## Co2NiCu (Pmm2), -2.4% biaxial strain in the (001) plane
PBE results
density of states N(E) averaged over approximately E_F ± 0.2 eV: 1.004 states/eV per atom
⟨v_F⟩: 2.627 10⁵ m/s
spin polarization near the Fermi level: -68.09 %
maximum local spin moment: 1.643 Bohr magnetons

## CuSbSe2 (copper antimony diselenide) (R3m)
optB88-vdW results
density of states N(E) averaged over approximately E_F ± 0.2 eV: 0.454 states/eV per atom
⟨v_F⟩: 3.754 10⁵ m/s

## Ru4MoTaTi2 (P4/mmm)
PBE results
density of states N(E) averaged over approximately E_F ± 0.2 eV: 1.127 states/eV per atom

## PdPtW (Imm2), -1.2% (001) biaxial strain
PBEsol results
density of states N(E) averaged over approximately E_F ± 0.2 eV: 0.558 states/eV per atom
⟨v_F⟩: 5.139 10⁵ m/s
E_strain: 7.957 meV/atom
direction-averaged in-plane stress σ_ip (positive for tension): -7.324 GPa

## AlCu3 (Pmmn), -2% (001) biaxial strain
r2SCAN results
density of states N(E) averaged over approximately E_F ± 0.2 eV: 0.283 states/eV per atom
E_strain: 8.086 meV/atom
direction-averaged in-plane stress σ_ip (positive for tension): -5.256 GPa

## CoPdSi4 (P4/mmm), +1.5% (001) biaxial strain
PBEsol results
density of states N(E) averaged over approximately E_F ± 0.2 eV: 0.209 states/eV per atom
E_strain: 2.403 meV/atom
direction-averaged in-plane stress σ_ip (positive for tension): 1.812 GPa

## Pt4GeSi (C2/m), at 6 GPa
AM05 results
density of states N(E) averaged over approximately E_F ± 0.2 eV: 0.247 states/eV per atom

## NiCoSe2 (P-3m1)
r2SCAN results
density of states N(E) averaged over approximately E_F ± 0.2 eV: 0.783 states/eV per atom
⟨v_F⟩: 3.408 10⁵ m/s